{"formula": "H loss from cyclo[CH(CH2CH3)CH2CH2CH2CH2]* to the surface, giving cyclo[C(CH2CH3)CH2CH2CH2CH2]* + H*, on Al/Co-terminated CoAl(110)", "xc": "harmonic transition-state theory on RPBE//rev-vdW-DF2", "remark": "the reactant is unbound in this method, so this means little", "200 °C forward rate constant, log10(k/s⁻¹)": -0.1, "300 °C forward rate constant, log10(k/s⁻¹)": 2.1, "400 °C forward rate constant, log10(k/s⁻¹)": 3.7}
{"formula": "*Ru(CH2CHCHCH2) → *Ru + *CH2CHCHCH2 on Ru(10-11)", "xc": "harmonic transition-state theory on rev-vdW-DF2", "remark": "this method missed its lab check on barriers", "200 °C forward rate constant, log10(k/s⁻¹)": 9.5, "300 °C forward rate constant, log10(k/s⁻¹)": 10.0, "400 °C forward rate constant, log10(k/s⁻¹)": 10.3, "log10 k_b (s⁻¹ per site, unit coverages) at 300 °C": 8.4}
{"formula": "dissociation of adsorbed AlCl3F into AlCl2F* and Cl* on Al-terminated RuAl(100)", "xc": "harmonic transition-state theory on rev-vdW-DF2", "remark": "this method missed its lab check on barriers", "200 °C forward rate constant, log10(k/s⁻¹)": 10.7, "300 °C forward rate constant, log10(k/s⁻¹)": 11.1, "400 °C forward rate constant, log10(k/s⁻¹)": 11.4, "log10 k_b (s⁻¹ per site, unit coverages) at 300 °C": 10.4}
{"formula": "the reaction Zr(MeCp)* → Zr(cyclo[C(CH2)CHCHCHCH])* + H* on Si-terminated ZrSi2(021) (axes c < a < b)", "xc": "harmonic transition-state theory on r2SCAN+rVV10//rev-vdW-DF2", "remark": "the same calculation in rev-vdW-DF2 missed its lab check on barriers; the barrier may be too low, as DFT didn't follow the whole path", "200 °C forward rate constant, log10(k/s⁻¹)": 0.3, "300 °C forward rate constant, log10(k/s⁻¹)": 2.4, "400 °C forward rate constant, log10(k/s⁻¹)": 3.9, "log10 k_b (s⁻¹ per site, unit coverages) at 300 °C": 0.8}
{"formula": "the reaction H2O* + I* → HI* + OH* on Rh(111)", "xc": "harmonic transition-state theory on rev-vdW-DF2", "remark": "this method missed its lab check on barriers", "log10 of the site-normalized forward rate constant in s⁻¹ at unit coverages, 200 °C": -7.9, "log10 of the site-normalized forward rate constant in s⁻¹ at unit coverages, 300 °C": -4.5, "log10 of the site-normalized forward rate constant in s⁻¹ at unit coverages, 400 °C": -2.1, "log10 k_b (s⁻¹ per site, unit coverages) at 300 °C": 11.9}
{"formula": "step c-[CH2CH2CH2CH2CH2](ad) → c-[CH2CH2CH2CH2CH](ad) + H(ad) on the Si-terminated (112) facet of tetragonal-phase MoSi2", "xc": "harmonic transition-state theory on r2SCAN+rVV10//rev-vdW-DF2", "remark": "the same calculation in rev-vdW-DF2 missed its lab check on barriers", "200 °C forward rate constant, log10(k/s⁻¹)": 0.8, "300 °C forward rate constant, log10(k/s⁻¹)": 2.7, "400 °C forward rate constant, log10(k/s⁻¹)": 4.1, "log10 k_b (s⁻¹ per site, unit coverages) at 300 °C": -5.1, "base-10 logarithm of the reactive sticking coefficient at 300 °C": -9.5}
{"formula": "CH2C(O)CHC(O)CHO* + O* → CH2C(O)CHC(O)CO* + OH* on Cu(111)", "xc": "harmonic transition-state theory on RPBE//rev-vdW-DF2", "log10 of the site-normalized forward rate constant in s⁻¹ at unit coverages, 200 °C": 9.3, "log10 of the site-normalized forward rate constant in s⁻¹ at unit coverages, 300 °C": 10.1, "log10 of the site-normalized forward rate constant in s⁻¹ at unit coverages, 400 °C": 10.7, "log10 k_b (s⁻¹ per site, unit coverages) at 300 °C": 6.5}
{"formula": "reaction CO* → C* + O* on Sc/Si-terminated ScSi(010) (axes c < a < b)", "xc": "harmonic transition-state theory on rev-vdW-DF2", "remark": "this method missed its lab check on barriers; the program warned about an electronic state", "200 °C forward rate constant, log10(k/s⁻¹)": 6.0, "300 °C forward rate constant, log10(k/s⁻¹)": 7.2, "400 °C forward rate constant, log10(k/s⁻¹)": 8.0, "log10 k_b (s⁻¹ per site, unit coverages) at 300 °C": 3.9, "base-10 logarithm of the reactive sticking coefficient at 300 °C": 0.0}